Calculated properties

Compound, Space group, Functional, Shortest distance from Ta to another atom [Å]
M'-YTaO4, P2/c, DFT (PBEsol), 1.870